Formula	Symmetry	Method	Remark	Magnetic moment [μB per atom]
MnCo2Ni	Fm-3m	r²SCAN	-	1.91
Nb2Be17	R-3m	PBEsol	-	0.00
Sn7Sb2Te2	R-3m	PBEsol	-	0.00
Cd2HfO4	Pnma	r²SCAN	-	0.00
Nb2VGa2	P4/mbm	r²SCAN+rVV10	the magnetic order is undecided	0.05
Ge4Mo3N9	R3m	r²SCAN	-	0.00
CuB3P2S2	P-4m2	HSE06	-	0.00
Ba3Si4C2	Ibam	r²SCAN	-	0.00
SrGe(BO3)2	R-3	r²SCAN	-	0.00
Bi2Nb3Te5	I-43m	r²SCAN+rVV10	-	0.00
BaSrInSbO6	R3	HSE06	-	0.00
Mn3HF5	Cmmm	r²SCAN+U	-	0.00
Bi(OH)Te·2H2O	Cm	optB86b-vdW	-	0.00
Ca2BiTaO6	P2_1	r²SCAN	-	0.00
BaIn2P2	R-3m	r²SCAN+rVV10	-	0.00
Te2O5	P21/c	HSE06	-	0.00
Tm2Te3	Fddd	r²SCAN+rVV10	4f moments left out	0.00
V6CoGa	P-4m2	r²SCAN	-	0.01
BiSbOSe2	C2/m	HSE06+D3	-	0.00
CaMn2Al2	I4/mmm	revTPSS	-	0.00
AuAlS2	I-42d	r²SCAN	-	0.00
Cu13Cd2Sn3	I-4m2	r²SCAN	-	0.00
Hf2TiSnB4	P-6m2	r²SCAN	-	0.00
TaSbO5	P-1	r²SCAN	-	0.00
Lu2O2(O2)	C2/m	r²SCAN	-	0.00
ZnMn2N3	Immm	r²SCAN	-	0.00
ZnO2	Pa-3	r²SCANh	-	0.00
SrMgZnN2	P3	r²SCAN	-	0.00
Ba2C3	C2/m	r²SCAN+rVV10	-	0.00
In2Te4S	P-1	r²SCAN+rVV10	-	0.00
CaNiO3	Cmcm	r²SCAN	-	0.00
Zn4NiO5	P1	r²SCAN+U	the magnetic order is undecided	0.20